First-principles data

Q: What does r2SCAN give for CdMgZnO$_{3}$ (cadmium magnesium zinc oxide) (space group Cmc2$_{1}$) (remark: doubtful: it includes the strain energy of another functional's geometry)?
A: The enthalpy of mixing ΔH$_{mix}$ from the P21 end members CdZn$_{2}$O$_{3}$ and CdMg$_{2}$O$_{3}$ is -4.252 meV per atom.